First-principles data

Crystal & System & Functional & Remark & Infrared intensity (per cell, field normal to the surface) [km/mol] \\
\hline
α-cristobalite SiO2(101) with 4.9 single silanols per nm² & band of the bend of OH bonded to Si (mixed with the Si-O stretch of OH bonded to Si; motion of the slab's own bonds; one mode per cell) at the reacting site before the step O-H* + Ir(MeCp)(chd) → O-Ir(chd)* + MeCpH (chd = 1,3-cyclohexadiene), 1.6 nm² cell & rev-vdW-DF2 & not checked against measurements & 5.8 \\